- pyrochroite H2MnO2 (P-3m1), sheet, 2 layers: rev-vdW-DF2 (remark: not the ground state) largest local magnetic moment (spin contribution) 4.494 μ_B
- trigonal Ba2SrO3 (P-3m1): HSE06 computed widest gap in the density of states around E_F 3.774 eV, computed HOMO-LUMO energy gap ΔE_HL 3.774 eV
- monoclinic Al4PSbAs2 (Cm): GFN1-xTB (tight binding) cell volume per atom 22.3 Å³ per atom
- monoclinic HfZrNbN3 (C2): PET-OMAD-S (machine-learned potential) cell volume per atom 11.2 Å³ per atom
- 2H graphite (C), O at a substitutional site (O_C) (site 1 of 2), doped at 1 in 48, biaxially strained by +3% in the (0001) plane: rVV10 (remark: doubtful: the cell's symmetry or starting geometry may have kept it from a lower structure) substitution energy E_sub 2.81 eV
- NaLaO2 (R-3m), (11-20) surface, 5.4 Å film: PBE (remark: doubtful: it includes the strain energy of another functional's geometry) surface formation energy 1.13 J m⁻²
- monoclinic InGaSb2 (Cm): PBEsol (remark: doubtful: it includes the strain energy of another functional's geometry) E_f 0.00 eV/atom
- orthorhombic HfTiGe2Si2 (F222), (110) face, 8.6 Å thin film: r2SCAN surface formation energy 1.93 J m⁻²
- orthorhombic PdNiGaAs (Pmn21), (010) face, 11.3 Å thin film: PBEsol surface formation energy 1.47 J m⁻²
- tetragonal BaSrTa2O6 (P4/mmm), N substitutional on O (N_O) (site 1 of 3), doped with 8.33% nitrogen: PBE near-Fermi-level density of states (DOS, window half-width ≈ 0.4 eV) 0.218 states/eV per atom
- trigonal CaAl2Si2 (P-3m1), neutral Al on the Ca site (Al_Ca), biaxial ε_∥ = +1% on (0001), 30 atoms/cell: MS2 near-Fermi-level density of states (DOS, window half-width ≈ 0.4 eV) 0.153 states/eV per atom
- monoclinic InAl6 (C2/m), (100) face, 9.4 Å thin film: PBEsol surface formation energy 0.92 J m⁻²
- hexagonal MnTe (P63/mmc), (11-20) face, 6.2 Å thin film: HSEsol (remark: not the ground state) largest local magnetic moment (spin contribution) 4.362 μ_B
- rhombohedral InGaZnO4 (R3m), Pb substitutional on Ga (Pb_Ga), substituted fraction x = 1/4: RPBE (remark: doubtful: it includes the strain energy of another functional's geometry) substitution energy E_sub 3.80 eV
- cubic Ca3Ag (Pm-3m): PBE polarization-averaged intraband plasma energy 3.042 eV, direction-averaged ρλ 22.46 10⁻¹⁶ Ω m²
- Pt5Rh3 (I4/mmm): r2SCAN E_f -0.01 eV/atom